Calculated properties

zinc-blende gallium(III) arsenide (F-43m), substitutional beryllium impurity at the gallium site next to a substitutional selenium impurity at the arsenic site, charge 0, atom: Be with 3 As at 2.28 Å and 1 Se at 2.39 Å, part of the defect | HSE06 ΔSCF on r2SCAN geometries (remark: such values missed their lab check, which had only other elements; one k-point can split like atoms by about 0.3 eV) | Be 1s binding energy minus that of beryllium substituting for gallium in charge state -1 0.71 eV
monoclinic gallia, substitutional beryllium impurity at the gallium site next to a substitutional chlorine impurity at the oxygen site, charge +2, on the O site with 3 Ga at 1.84 to 1.94 Å and the Ga site with 4 O at 1.84 to 1.87 Å, atom: Be with 3 O at 1.57 to 1.62 Å and 1 Cl at 2.31 Å, part of the defect | r2SCAN ΔSCF (remark: such values missed their lab check, which had only other elements; the ground state's spin is unsure) | Be 1s binding energy minus that of beryllium substituting for gallium in charge state -1 1.26 eV
wurtzite aluminium nitride, substitutional beryllium impurity at the aluminum site next to a substitutional carbon impurity at the nitrogen site, charge 0, atom: Be with 3 N at 1.72 Å, part of the defect | HSE06 ΔSCF on r2SCAN geometries (remark: such values missed their lab check, which had only other elements) | Be 1s binding energy minus that of beryllium substituting for aluminum in charge state -1 0.96 eV
wurtzite beryllia, substitutional fluorine impurity at the oxygen site, charge -1, atom: Be with 3 O at 1.65 to 1.67 Å and 3 Be at 2.06 to 2.17 Å, 2.8 Å from the defect | r2SCAN ΔSCF (remark: such values missed their lab check, which had only other elements) | Be 1s XPS chemical shift relative to the defect-free host -2.14 eV
cubic aluminium arsenide, substitutional beryllium impurity at the aluminum site next to a substitutional silicon impurity at the aluminum site, charge 0, atom: Be with 4 As at 2.29 to 2.35 Å, part of the defect | PBEsol ΔSCF on r2SCAN geometries (remark: such values missed their lab check, which had only other elements; one k-point can split like atoms by about 0.3 eV) | Be 1s binding energy minus that of beryllium substituting for aluminum in charge state -1 0.35 eV
cubic boron monoarsenide, substitutional beryllium impurity at the boron site next to a substitutional silicon impurity at the boron site, charge 0, atom: Be with 4 As at 2.13 Å, part of the defect | r2SCAN ΔSCF (remark: such values missed their lab check, which had only other elements; one k-point can split like atoms by about 0.3 eV) | Be 1s binding energy minus that of beryllium substituting for boron in charge state -1 0.50 eV